- Mg₁₄CuMnO₁₆ [P4/mmm, tetragonal]: PBEsol volume 9.4 Å³/atom
- Pt₂Ni₂GeSi₃ [P4mm, tetragonal], +1% biaxial strain in the (001) plane: PBE volume 14.0 Å³/atom